* CaCuBi in F-43m, (110) surface, 11.6-Å-thick slab: optB88-vdW calculated band-gap energy 0.0 eV
* Cu<sub>2</sub>GaAlS<sub>2</sub>Se<sub>2</sub> in C2, Pd<sub>Cu</sub> center (site 2 of 2), substitution level 1/10: DFT-r2SCAN total magnetization of the cell 1 μ_B, largest on-site spin moment 0.445 μ_B
* A15 Ti3Ir in Pm-3n, Co substituting for Ti, 1 in 24: DFT-PBEsol near-Fermi-level density of states (DOS, window half-width ≈ 0.4 eV) 1.217 states/eV per atom
* ordered Zr<sub>0.5</sub>Ti<sub>0.5</sub>Au<sub>3</sub> in C2/m: OFR2 near-Fermi-level density of states (DOS, window half-width ≈ 0.4 eV) 0.619 states/eV per atom
* AuSn<sub>4</sub>Sb<sub>3</sub> in Pmn2<sub>1</sub>: DFT (LDA) near-Fermi-level density of states (DOS, window half-width ≈ 0.4 eV) 0.207 states/eV per atom
* Cs3RbAg2Bi2 in Pm, neutral Ar interstitial, 32-atom cell, from the pure elements: r2SCAN+D3(BJ) energy of formation 0.8 eV
* ordered ZnSe<sub>0.5</sub>Te<sub>0.5</sub> in Cm: HISS conduction-band effective mass 0.13 m_0
* Nb<sub>14</sub>WFe in P4/mmm, V<sub>Nb</sub><sup>0</sup> center (site 4 of 5), supercell size: 32 atoms, reference: pure elements: MACE-MPA-0 (machine-learned potential) energy of formation 2.9 eV
* In<sub>5</sub>PAs<sub>2</sub>Sb<sub>2</sub> in Imm2: DFT (LDA) (remark: doubtful: it includes the strain energy of another functional's geometry) heat of formation -0.1 eV/atom
* MgSnCoF<sub>6</sub> in P312, (11-20) surface, 10.6-Å-thick slab: DFT-HSE06 (remark: doubtful: two programs disagree under PBEsol) E<sub>surf</sub> 0.3 J/m²
* Na<sub>2</sub>Fe<sub>2</sub>OSe<sub>2</sub> in I4/mmm, (100) surface, 4.0-Å-thick slab: DFT-HSE06 largest on-site spin moment 3.465 μ_B
* Sc4PdGa3 in P4/mmm, (110) surface, 11.7 Å film: HSE12 (remark: doubtful: it includes the strain energy of another functional's geometry) E<sub>surf</sub> 1.3 J/m²
* ordered MoS<sub>0.6</sub>Se<sub>1.4</sub> in Cm: rVV10 lowest ω<sub>opt</sub>(Γ) (< 0 if imaginary) 56.04 cm-1
* Pd3Sn in I4/mmm, neutral Sn vacancy, 32-atom cell: DFT-PBEsol near-Fermi-level density of states (DOS, window half-width ≈ 0.4 eV) 0.512 states/eV per atom
* Y<sub>2</sub>CF<sub>2</sub>, (11-20)-cut slab, thickness t ≈ 7 Å (ordered-cell indices), Bi substitution at the outermost Y sites: DFT-PBEsol EA 2.9 eV
* CoPt<sub>2</sub>Ni<sub>3</sub> in Cm, (010) surface, 3.9-Å-thick slab: DFT-HSE06 (remark: doubtful: it includes the strain energy of another functional's geometry) E<sub>surf</sub> 1.9 J/m²